Simulation summary

- tantalum tungsten carbide TaWC2 [P4/mmm], at the lattice parameters of TaNbC2: PET-OMat-S (machine-learned potential) bulk modulus 273 GPa